Simulation summary

Q: What does PET-OMAD-S (machine-learned potential) give for Sn2GaLa6 (space group P-62m, no. 189)?
A: The average volume per atom is 30.9 Å^3/atom.

Task: estimate the HISS result for Cu4AgNi(10-10) surface (space group P-3m1, no. 164) (9.0 Å film).
Answer: average DOS within approximately ±0.2 eV of the Fermi level 0.219 states/eV per atom, spin polarisation of the electronic states near the Fermi level -3.36 % and largest on-site spin moment 0.976 μB

Q: What does r²SCAN give for a neutral Zn-on-Au antisite (14-fold site) in Zn2Au10Sr (space group P-1, no. 2) (26-atom cell)?
A: The average DOS within approximately ±0.4 eV of the Fermi level is 0.271 states/eV per atom.

Task: estimate the r²SCAN result for Al2NP(11-20) surface (space group R3m, no. 160) (5.2 Å film).
Answer: VBM depth below vacuum 5.39 eV

Task: estimate the r²SCAN result for Mg substituting for Zn in V7Zn (space group R-3m) (1 in 4).
Answer: average DOS within approximately ±0.4 eV of the Fermi level 1.167 states/eV per atom

Q: What does HSE12 give for WYN3(010) surface (space group Ama2, no. 40) (21.7 Å film)?
A: The conduction band minimum below the vacuum level is 2.90 eV.

Q: What does MACE-MPA-0 (machine-learned potential) give for Y2Cu2Ga (space group C2/c)?
A: The average volume per atom is 20.0 Å^3/atom.

Q: What does r2SCANh give for BiSb23Te24 (space group P3m1) (remark: doubtful)?
A: The computed HOMO-LUMO gap is 0.163 eV.

Experimentally, SnCa2O4 (Pbam) has a band gap of 5.05 eV.
Task: estimate the HSE06 result for SnCa2O4 (space group Imma, no. 74).
Answer: computed maximum gap around the Fermi energy 3.773 eV and computed HOMO-LUMO gap 3.773 eV

Task: estimate the SevenNet-l3i5 (machine-learned potential) result for Ta substituting for Y (next to 3 N) in Y8CN3 (space group R-3m) (1 in 32).
Answer: ΔE_sub 1.32 eV

Q: What does MACE-MPA-0 (machine-learned potential) give for Cu8Ba4Te3Se5 (space group Pm, no. 6)?
A: The average volume per atom is 24.1 Å^3/atom.

Q: What does r²SCAN give for honeycomb layered Na3SbCo2O6(010) surface (4.5 Å film)?
A: The shortest nearest-neighbor distance is 1.947 Å.

Q: What does HSE06 give for Au5Ta(110) surface (space group P4/mmm, no. 123) (4.1 Å film)?
A: The average DOS within approximately ±0.2 eV of the Fermi level is 0.422 states/eV per atom.

Q: What does HSE06 give for Au substituting for Ag in AgSrO2 (space group P4/mmm, no. 123) (1 in 8) (remark: doubtful: the cells may differ in a second way, such as a distortion that only some of them made, so their differences needn't come from the stated change)?
A: The ΔE_sub is -0.67 eV.

Q: What does HSE06 give for PbPd2Ce2(100) surface (space group P4/mbm, no. 127) (11.7 Å film)?
A: The computed bandgap is 0.00 eV.

Task: estimate the PET-OMat-S (machine-learned potential) result for Mg3La3IrPd2 (space group P-62m).
Answer: C44 29.88 GPa, isotropic Poisson ratio (VRH) 0.348, polycrystalline longitudinal elastic wave velocity vl 3.618 km s⁻¹, shear sound speed (polycrystalline) 1.745 km s⁻¹ and Debye characteristic temperature from elastic data 203.1 K

Task: estimate the PET-OMat-S (machine-learned potential) result for Sb substituting for Si in YSiO (space group R-3m, no. 166) (1 in 14).
Answer: ΔE_sub 0.84 eV

Q: What does optB88-vdW give for Al2Cu4Sr3(110) surface (space group C2/m, no. 12) (8.0 Å film)?
A: The work function φ is 2.28 eV.

Q: What does M05 give for In5As3S3 (space group Pm)?
A: The computed maximum gap around the Fermi energy is 1.830 eV and the computed HOMO-LUMO gap is 1.830 eV.

Q: What does DD-r2SCANH give for a neutral O vacancy (site 2 of 3) in Cs3ReO5 (space group Cmcm) (36-atom cell) (remark: doubtful)?
A: The computed maximum gap around the Fermi energy is 3.428 eV.

Task: estimate the PBEsol result for Sb substituting for Sn (site 1 of 2) in Sn2In4Au3 (space group P3m1, no. 156) (1 in 8) (remark: doubtful).
Answer: ΔE_sub 0.38 eV

Q: What does HSE06 give for Hg3Cd3S5Te (space group Cm, no. 8)?
A: The computed maximum gap around the Fermi energy is 1.097 eV and the computed HOMO-LUMO gap is 1.097 eV.

Q: What does r2SCAN+rVV10 give for the (100) surface of Ni2ZrGe2 (space group P4/nmm) (7.6 Å film)?
A: The surface energy γ is 1.88 J/m^2.

Task: estimate the PBEsol result for Be substituting for Ga (next to 3 As and 1 P) in InGa3PAs3 (space group P1) (1 in 12).
Answer: ΔE_sub 0.63 eV